{"formula": "rhombohedral CdPt4", "sg": "R-3m", "xc": "PET-OMAD-S (machine-learned potential)", "shear modulus (VRH average) [GPa]": 47.98, "Hill-averaged Young's modulus [GPa]": 134.1, "elastic constant C11 [GPa]": 290.8, "elastic constant C12 [GPa]": 174.9, "elastic constant C13 [GPa]": 180.6, "elastic constant C33 [GPa]": 313.8}
{"formula": "rhombohedral C3GeSi10", "sg": "R3m", "xc": "MACE-MPA-0 (machine-learned potential)", "shear modulus (VRH average) [GPa]": 37.61, "Hill-averaged Young's modulus [GPa]": 98.31, "elastic constant C11 [GPa]": 112.5, "elastic constant C12 [GPa]": 48.75, "elastic constant C13 [GPa]": 66.48, "elastic constant C33 [GPa]": 225.0}
{"formula": "tetragonal AgSc4Zn", "sg": "P4/mmm", "xc": "MACE-MPA-0 (machine-learned potential)", "shear modulus (VRH average) [GPa]": 28.38, "Hill-averaged Young's modulus [GPa]": 72.21, "elastic constant C11 [GPa]": 80.67, "elastic constant C12 [GPa]": 34.46, "elastic constant C13 [GPa]": 44.79, "elastic constant C33 [GPa]": 66.08}
{"formula": "eta-N2Ti3", "sg": "R-3m", "xc": "SevenNet-0 (machine-learned potential)", "shear modulus (VRH average) [GPa]": 68.70, "Hill-averaged Young's modulus [GPa]": 181.0, "elastic constant C11 [GPa]": 330.8, "elastic constant C12 [GPa]": 135.7, "elastic constant C13 [GPa]": 71.11, "elastic constant C33 [GPa]": 284.9}
{"formula": "tetragonal CaHfN2", "sg": "P4/nmm", "xc": "PET-OMat-S (machine-learned potential)", "shear modulus (VRH average) [GPa]": 29.89, "Hill-averaged Young's modulus [GPa]": 82.55, "elastic constant C11 [GPa]": 133.3, "elastic constant C12 [GPa]": 122.7, "elastic constant C13 [GPa]": 85.67, "elastic constant C33 [GPa]": 185.7}
{"formula": "Ru2RhAg", "sg": "Pmmm", "xc": "PET-OMAD-S (machine-learned potential)", "shear modulus (VRH average) [GPa]": 103.1, "Hill-averaged Young's modulus [GPa]": 264.6, "Voigt-Reuss-Hill Poisson ratio ν_VRH": 0.283, "longitudinal wave velocity of the polycrystalline aggregate [km/s]": 5.315, "S-wave velocity of the polycrystalline material [km/s]": 2.925, "Debye temperature ΘD from the average sound velocity [K]": 400.6}
{"formula": "hexagonal Ge2Re3Sn", "sg": "P6/mmm", "xc": "SevenNet-l3i5 (machine-learned potential)", "shear modulus (VRH average) [GPa]": 21.10, "Hill-averaged Young's modulus [GPa]": 60.57, "elastic constant C11 [GPa]": 212.9, "elastic constant C12 [GPa]": 155.6, "elastic constant C13 [GPa]": 112.5, "elastic constant C33 [GPa]": 221.2}
{"formula": "trigonal BrCoO6Sr", "sg": "P312", "xc": "PET-OMat-S (machine-learned potential)", "shear modulus (VRH average) [GPa]": 50.88, "Hill-averaged Young's modulus [GPa]": 131.4, "elastic constant C11 [GPa]": 222.4, "elastic constant C12 [GPa]": 89.24, "elastic constant C13 [GPa]": 53.11, "elastic constant C33 [GPa]": 142.1}
{"formula": "trigonal GaPSiTe", "sg": "P3m1", "xc": "PET-OMat-S+D3(BJ) (machine-learned potential)", "shear modulus (VRH average) [GPa]": 28.13, "Hill-averaged Young's modulus [GPa]": 67.75, "elastic constant C11 [GPa]": 118.1, "elastic constant C12 [GPa]": 29.80, "elastic constant C13 [GPa]": 16.45, "elastic constant C33 [GPa]": 37.66}
{"formula": "Sc3Li2Zn", "sg": "P4/mmm", "xc": "MACE-MPA-0 (machine-learned potential)", "shear modulus (VRH average) [GPa]": 22.84, "Hill-averaged Young's modulus [GPa]": 57.45, "elastic constant C11 [GPa]": 59.24, "elastic constant C12 [GPa]": 33.61, "elastic constant C13 [GPa]": 29.83, "elastic constant C33 [GPa]": 52.31}
{"formula": "cubic CaMg3Te4", "sg": "P-43m", "xc": "PBEsol", "shear modulus (VRH average) [GPa]": 7.19, "Hill-averaged Young's modulus [GPa]": 20.13, "frequency of the highest optical mode at Γ in the computed cell [cm-1]": 261.7, "ΔH_mix relative to MgTe (F-43m) and CaTe (F-43m) [meV/atom]": 21.61, "Voigt-Reuss-Hill Poisson ratio ν_VRH": 0.400, "longitudinal wave velocity of the polycrystalline aggregate [km/s]": 3.451}
{"formula": "rhombohedral AlAs3Ga4Sb2", "sg": "R3m", "xc": "PET-OMat-S (machine-learned potential)", "shear modulus (VRH average) [GPa]": 31.73, "Hill-averaged Young's modulus [GPa]": 79.21, "elastic constant C11 [GPa]": 97.47, "elastic constant C12 [GPa]": 30.88, "elastic constant C13 [GPa]": 26.68, "elastic constant C33 [GPa]": 108.5}
{"formula": "orthorhombic MoSi2Ta3", "sg": "Cmmm", "xc": "PET-OMAD-S (machine-learned potential)", "shear modulus (VRH average) [GPa]": 51.48, "Hill-averaged Young's modulus [GPa]": 142.6, "Voigt-Reuss-Hill Poisson ratio ν_VRH": 0.385, "longitudinal wave velocity of the polycrystalline aggregate [km/s]": 4.729, "S-wave velocity of the polycrystalline material [km/s]": 2.044, "Debye temperature ΘD from the average sound velocity [K]": 275.1}
{"formula": "rhombohedral CdS4TeZn4", "sg": "R3m", "xc": "PBEsol", "shear modulus (VRH average) [GPa]": 27.11, "Hill-averaged Young's modulus [GPa]": 71.53, "elastic constant C11 [GPa]": 103.1, "elastic constant C12 [GPa]": 48.77, "elastic constant C13 [GPa]": 41.38, "elastic constant C33 [GPa]": 126.0}
{"formula": "tetragonal ordered HgS0.75Se0.25", "sg": "I4/mmm", "xc": "PET-MAD-S 1.6 (machine-learned potential)", "shear modulus (VRH average) [GPa]": 16.91, "Hill-averaged Young's modulus [GPa]": 46.85, "elastic constant C11 [GPa]": 79.42, "elastic constant C12 [GPa]": 61.15, "elastic constant C13 [GPa]": 61.37, "elastic constant C33 [GPa]": 89.22}
{"formula": "orthorhombic CN2Nb3", "sg": "Amm2", "xc": "MACE-MPA-0 (machine-learned potential)", "shear modulus (VRH average) [GPa]": 85.16, "Hill-averaged Young's modulus [GPa]": 231.4, "Voigt-Reuss-Hill Poisson ratio ν_VRH": 0.358, "longitudinal wave velocity of the polycrystalline aggregate [km/s]": 7.193, "S-wave velocity of the polycrystalline material [km/s]": 3.378, "Debye temperature ΘD from the average sound velocity [K]": 497.0}
{"formula": "tetragonal Ni2PdSn", "sg": "P4/mmm", "xc": "PET-OMAD-S (machine-learned potential)", "shear modulus (VRH average) [GPa]": 71.77, "Hill-averaged Young's modulus [GPa]": 188.8, "frequency of the highest optical mode at Γ in the computed cell [cm-1]": 255.8, "Voigt-Reuss-Hill Poisson ratio ν_VRH": 0.316, "longitudinal wave velocity of the polycrystalline aggregate [km/s]": 5.040, "S-wave velocity of the polycrystalline material [km/s]": 2.616}
{"formula": "monoclinic InN6ScY4", "sg": "Pm", "xc": "PET-MAD-S 1.6 (machine-learned potential)", "shear modulus (VRH average) [GPa]": 102.5, "Hill-averaged Young's modulus [GPa]": 252.8, "frequency of the highest optical mode at Γ in the computed cell [cm-1]": 600.0, "ΔH_mix relative to Sc5InN6 (P2/m) and Y5InN6 (P2/m) [meV/atom]": 31.38, "Voigt-Reuss-Hill Poisson ratio ν_VRH": 0.233, "longitudinal wave velocity of the polycrystalline aggregate [km/s]": 7.018}
{"formula": "orthorhombic CS3Sc4", "sg": "Cmmm", "xc": "PET-MAD-S 1.6 (machine-learned potential)", "shear modulus (VRH average) [GPa]": 76.59, "Hill-averaged Young's modulus [GPa]": 183.2, "Voigt-Reuss-Hill Poisson ratio ν_VRH": 0.196, "longitudinal wave velocity of the polycrystalline aggregate [km/s]": 7.488, "S-wave velocity of the polycrystalline material [km/s]": 4.606, "Debye temperature ΘD from the average sound velocity [K]": 593.7}
{"formula": "orthorhombic BGaIn2P3Sb", "sg": "Pmm2", "xc": "PBEsol", "shear modulus (VRH average) [GPa]": 41.00, "Hill-averaged Young's modulus [GPa]": 104.0, "frequency of the highest optical mode at Γ in the computed cell [cm-1]": 587.2, "ΔH_mix relative to In2GaBSb4 (Pmm2) and In2GaBP4 (Pmm2) [meV/atom]": 2.124, "Voigt-Reuss-Hill Poisson ratio ν_VRH": 0.268, "empirically estimated Vickers hardness [GPa]": 6.191}
{"formula": "triclinic Ge3In4O14Si", "sg": "P1", "xc": "MACE-MPA-0+D3(BJ) (machine-learned potential)", "shear modulus (VRH average) [GPa]": 49.87, "Hill-averaged Young's modulus [GPa]": 131.4, "frequency of the highest optical mode at Γ in the computed cell [cm-1]": 1040, "Voigt-Reuss-Hill Poisson ratio ν_VRH": 0.317, "longitudinal wave velocity of the polycrystalline aggregate [km/s]": 5.844, "S-wave velocity of the polycrystalline material [km/s]": 3.023}
{"formula": "rhombohedral BiCaISr", "sg": "R3m", "xc": "PET-OMAD-S (machine-learned potential)", "shear modulus (VRH average) [GPa]": 13.02, "Hill-averaged Young's modulus [GPa]": 32.82, "elastic constant C11 [GPa]": 44.89, "elastic constant C12 [GPa]": 16.26, "elastic constant C13 [GPa]": 14.25, "elastic constant C33 [GPa]": 30.13}
{"formula": "trigonal GaN4Sb3", "sg": "P3m1", "xc": "MACE-MPA-0 (machine-learned potential)", "shear modulus (VRH average) [GPa]": 14.55, "Hill-averaged Young's modulus [GPa]": 41.36, "elastic constant C11 [GPa]": 139.4, "elastic constant C12 [GPa]": 126.1, "elastic constant C13 [GPa]": 58.02, "elastic constant C33 [GPa]": 91.72}
{"formula": "monoclinic Po3Se8Te", "sg": "C2", "xc": "PET-MAD-S 1.6+D3(BJ) (machine-learned potential)", "shear modulus (VRH average) [GPa]": 8.93, "Hill-averaged Young's modulus [GPa]": 23.47, "frequency of the highest optical mode at Γ in the computed cell [cm-1]": 198.2, "ΔH_mix relative to TeSe2 (C2) and PoSe2 (C2) [meV/atom]": 3.243, "Voigt-Reuss-Hill Poisson ratio ν_VRH": 0.315}